Computed values

1. single Bi adatom at a close-packed step of Cu(100): RPBE (remark: the same calculation in r2SCAN+rVV10 missed its lab check on barriers) hopping barrier on the upper terrace 0.502 eV, hopping barrier along the step's foot 0.208 eV, barrier for descending the step by a hop, from its upper edge 0.931 eV, Ehrlich-Schwoebel barrier by a hop (descent saddle less terrace saddle) 0.370 eV, barrier for descending the step by exchange, from its upper edge 0.510 eV, Ehrlich-Schwoebel barrier by exchange (descent saddle less terrace saddle) -0.050 eV
2. a single Al adatom at a close-packed step of Rh(100): DFT (PBEsol) (remark: the same calculation in r2SCAN+rVV10 missed its lab check on barriers) hopping barrier on the upper terrace 1.009 eV, hopping barrier along the step's foot 0.665 eV, barrier for descending the step by a hop, from its upper edge 1.319 eV, Ehrlich-Schwoebel barrier by a hop (descent saddle less terrace saddle) 0.412 eV, barrier for descending the step by exchange, from its upper edge 1.176 eV, Ehrlich-Schwoebel barrier by exchange (descent saddle less terrace saddle) 0.269 eV
3. lone Cu adatom at a square-microfaceted A step on Zr(0001): RPBE (remark: the same calculation in r2SCAN+rVV10 missed its lab check on barriers; the program warned about an electronic state; the slab's magnetism may be an artefact) hopping barrier on the upper terrace 0.097 eV, barrier for descending the step by a hop, from its upper edge 0.526 eV, Ehrlich-Schwoebel barrier by a hop (descent saddle less terrace saddle) 0.540 eV, barrier for descending the step by exchange, from its upper edge 0.427 eV, Ehrlich-Schwoebel barrier by exchange (descent saddle less terrace saddle) 0.441 eV
4. single Pd adatom at a close-packed step of Ir(100): r2SCAN+rVV10 (remark: this method missed its lab check on barriers) hopping barrier on the upper terrace 0.896 eV, hopping barrier along the step's foot 0.598 eV, barrier for descending the step by a hop, from its upper edge 1.148 eV, Ehrlich-Schwoebel barrier by a hop (descent saddle less terrace saddle) 0.222 eV
5. single Os adatom at a B-type step on Os(0001): r2SCAN+rVV10 (remark: this method missed its lab check on barriers) hopping barrier on the upper terrace 0.789 eV, hopping barrier along the step's foot 0.982 eV, barrier for descending the step by a hop, from its upper edge 0.544 eV, Ehrlich-Schwoebel barrier by a hop (descent saddle less terrace saddle) -0.056 eV, barrier for descending the step by exchange, from its upper edge 0.815 eV, Ehrlich-Schwoebel barrier by exchange (descent saddle less terrace saddle) 0.216 eV
6. a single Pt adatom at an A step (with a square microfacet) of Ag(111): DFT (PBEsol) (remark: the same calculation in r2SCAN+rVV10 missed its lab check on barriers; the adatom is metastable, as it's lower once it enters or rearranges the surface) hopping barrier on the upper terrace 0.085 eV, hopping barrier along the step's foot 0.616 eV, barrier for descending the step by a hop, from its upper edge 0.990 eV, Ehrlich-Schwoebel barrier by a hop (descent saddle less terrace saddle) 0.790 eV, barrier for descending the step by exchange, from its upper edge 0.108 eV, Ehrlich-Schwoebel barrier by exchange (descent saddle less terrace saddle) -0.092 eV
7. isolated Au(ads) at step B (triangular microfacet) of Hf(0001): RPBE (remark: the same calculation in r2SCAN+rVV10 missed its lab check on barriers) hopping barrier on the upper terrace 0.185 eV, hopping barrier along the step's foot 0.319 eV, barrier for descending the step by exchange, from its upper edge 0.779 eV, Ehrlich-Schwoebel barrier by exchange (descent saddle less terrace saddle) 0.648 eV
8. lone Cr adatom at a square-microfaceted A step on Pd(111): RPBE (remark: the same calculation in r2SCAN+rVV10 missed its lab check on barriers; the slab's magnetism may be an artefact) hopping barrier on the upper terrace 0.071 eV, hopping barrier along the step's foot 0.443 eV, barrier for descending the step by a hop, from its upper edge 0.523 eV, Ehrlich-Schwoebel barrier by a hop (descent saddle less terrace saddle) 0.494 eV, barrier for descending the step by exchange, from its upper edge 0.161 eV, Ehrlich-Schwoebel barrier by exchange (descent saddle less terrace saddle) 0.131 eV
9. single Ni adatom at a close-packed step of Al(100): DFT (PBEsol) (remark: the same calculation in r2SCAN+rVV10 missed its lab check on barriers; the adatom is metastable, as it's lower once it enters or rearranges the surface; it may sink or react before it hops) hopping barrier on the upper terrace 1.804 eV, hopping barrier along the step's foot 0.886 eV, barrier for descending the step by a hop, from its upper edge 0.741 eV, Ehrlich-Schwoebel barrier by a hop (descent saddle less terrace saddle) -0.998 eV, barrier for descending the step by exchange, from its upper edge 0.478 eV, Ehrlich-Schwoebel barrier by exchange (descent saddle less terrace saddle) -1.261 eV
10. a single Sb adatom at an A step (with a square microfacet) of Ni(111): RPBE (remark: the same calculation in r2SCAN+rVV10 missed its lab check on barriers) hopping barrier on the upper terrace 0.086 eV, hopping barrier along the step's foot 0.361 eV, barrier for descending the step by a hop, from its upper edge 0.551 eV, Ehrlich-Schwoebel barrier by a hop (descent saddle less terrace saddle) 0.499 eV, barrier for descending the step by exchange, from its upper edge 0.336 eV, Ehrlich-Schwoebel barrier by exchange (descent saddle less terrace saddle) 0.284 eV
11. isolated Pd(ads) at step B (triangular microfacet) of Ru(0001): r2SCAN+rVV10 (remark: this method missed its lab check on barriers; the program warned about an electronic state; the slab's magnetism may be an artefact) hopping barrier on the upper terrace 0.212 eV, barrier for descending the step by a hop, from its upper edge 0.567 eV, barrier for descending the step by exchange, from its upper edge 1.021 eV, Ehrlich-Schwoebel barrier by exchange (descent saddle less terrace saddle) 0.855 eV